| formula | case | method | remark | E_a,app (from the gas-phase reactant) [eV] |
|---|---|---|---|---|
| the reaction MoO2Cl2* → MoO2Cl* + Cl* on Mo(321) precovered with 5.4 Al per nm² | 1.11 nm² cell | r2SCAN+rVV10//rev-vdW-DF2 | the same calculation in rev-vdW-DF2 missed its lab check on clean surfaces' barriers | -5.06 |
| reaction Ru(acac)2(CO)2* → Ru(acac)2(CO)* + CO* on Ru(0001) predosed with 7.5 O per nm² | 1.59 nm² cell, acac: acetylacetonate | optB88-vdW//rev-vdW-DF2 | the same calculation in rev-vdW-DF2 missed its lab check on clean surfaces' barriers; any barrier to entering the layer is left out | -1.59 |
| O2 dissociation (O2* → 2 O*) on Ir(111) with 1.9 preadsorbed Cp ligands per nm² | A = 1.61 nm² | r2SCAN+rVV10//rev-vdW-DF2 | the same calculation in rev-vdW-DF2 missed its lab check on clean surfaces' barriers; the layer has a lower arrangement that the search missed; any barrier to entering the layer is left out | -1.49 |